HSE06 gives the (11-20) face of MgPbSe3Sn in P3m1, No. 156 (film thickness 8.3 Å) an avg. NN distance r_NN of 2.683 Å, an extent of the slab's atomic coordinates along the surface normal of 6.872 Å and a closest atom–atom distance of 2.578 Å.